Within hybrid DFT (HSE06), the (112̄0) HgGa₄Sb₄Te surface (R3m) (8.7 Å thick film) is found to have an average nearest-neighbor distance of 2.650 Å, a distance between the top and bottom atomic planes of the slab of 7.441 Å and a shortest interatomic distance of 2.590 Å.